Calculated properties

SrZnSn in P63/mmc was studied in r²SCAN, where its magnetic moment equals 0.00 Bohr magnetons per atom. RhSc₂Si₂ in C2/m, no. 12 was studied in r²SCAN, where its magnetic moment equals 0.00 Bohr magnetons per atom. Y2MgO4 in P63/mmc was studied in r²SCAN, where its magnetic moment equals 0.00 Bohr magnetons per atom. TaAs in P-6m2 was studied in GGA-PBEsol, where its magnetic moment equals 0.00 Bohr magnetons per atom. Within r²SCAN, GaFe₂CrTi₂ in C2/m, no. 12 (remark: the magnetic order is undecided) is found to have a magnetic moment of 0.21 Bohr magnetons per atom. Al₂BaGe in Amm2, no. 38 was studied in r²SCAN, where its magnetic moment equals 0.00 Bohr magnetons per atom. HgAgSe₂ in R3̄m, no. 166 was studied in r2SCAN+rVV10, where its magnetic moment equals 0.00 Bohr magnetons per atom. Within r2SCAN+rVV10, Ag5TiS4 in P-1 (remark: the magnetic order is undecided) is found to have a magnetic moment of 0.00 Bohr magnetons per atom. NiO₂ in Pnnm, no. 58 was studied in r²SCAN, where its magnetic moment equals 0.00 Bohr magnetons per atom. Within r2SCAN+rVV10, YBiIn2O6 in P31m is found to have a magnetic moment of 0.00 Bohr magnetons per atom. Mo₄N₃ in Imm2, no. 44 was studied in r2SCAN+rVV10, where its magnetic moment equals 0.00 Bohr magnetons per atom. Within r2SCAN+U, V₇Mg₃Si₅O₂₀ in C2/m, no. 12 is found to have a magnetic moment of 0.09 Bohr magnetons per atom. Within r2SCAN+rVV10, Bi₃Cu in R3̄m, no. 166 is found to have a magnetic moment of 0.00 Bohr magnetons per atom. pyroxene-type GaBiO₃ was studied in r2SCAN+rVV10, where its magnetic moment equals 0.00 Bohr magnetons per atom. Sr2CuTaO6 in R-3 was studied in PBE0, where its magnetic moment equals 0.00 Bohr magnetons per atom. Within r2SCAN+rVV10, RbHg2Cd2As3 in Pmmm is found to have a magnetic moment of 0.00 Bohr magnetons per atom. Within r²SCAN, MoNbTi₂ZrN₅ in R3m, no. 160 (remark: the magnetic order is undecided) is found to have a magnetic moment of 0.04 Bohr magnetons per atom. Rb₂NH₂Cl in Pmc2₁, no. 26 was studied in r2SCAN+rVV10, where its magnetic moment equals 0.00 Bohr magnetons per atom. Within r²SCAN, AlFe₂S₄ in R3m, no. 160 (remark: the magnetic order is undecided) is found to have a magnetic moment of 0.57 Bohr magnetons per atom. alpha-NbO₂ was studied in r2SCANh, where its magnetic moment equals 0.00 Bohr magnetons per atom. V₂IrO₇ in Cmmm, no. 65 was studied in r2SCAN+rVV10 (remark: the magnetic order is undecided), where its magnetic moment equals 0.03 Bohr magnetons per atom. Within r2SCAN+rVV10, AlAg₅S₄ in P2₁2₁2₁, no. 19 is found to have a magnetic moment of 0.00 Bohr magnetons per atom. Cu4AuPO4 in I4/m was studied in r2SCAN+rVV10, where its magnetic moment equals 0.00 Bohr magnetons per atom. Within r²SCAN, GaFePt₂ in I4/mmm, no. 139 is found to have a magnetic moment of 0.87 Bohr magnetons per atom. Within r2SCAN+U, WYO₄ in P2₁/m, no. 11 is found to have a magnetic moment of 0.00 Bohr magnetons per atom. Within r2SCAN+rVV10, RuCu₂S₃ in Pmmn, no. 59 (remark: the magnetic order is undecided) is found to have a magnetic moment of 0.06 Bohr magnetons per atom. Within r²SCAN, Mg₂ScSi₂ in P4/mbm, no. 127 is found to have a magnetic moment of 0.00 Bohr magnetons per atom. Fe₃W in Cmcm, no. 63 was studied in r²SCAN, where its magnetic moment equals 1.52 Bohr magnetons per atom. Re₃Ti₅Sr₈O₂₄ in Pm3̄m, no. 221 was studied in r2SCAN+U (remark: the magnetic order is undecided), where its magnetic moment equals 0.07 Bohr magnetons per atom. Within r²SCAN, Cu₂FeHf in R3m, no. 160 is found to have a magnetic moment of 0.30 Bohr magnetons per atom. BeSiN₂ in R3̄m, no. 166 was studied in r²SCAN, where its magnetic moment equals 0.00 Bohr magnetons per atom. Within r²SCAN, Sr2ZnTl2Sn in P3m1 is found to have a magnetic moment of 0.00 Bohr magnetons per atom.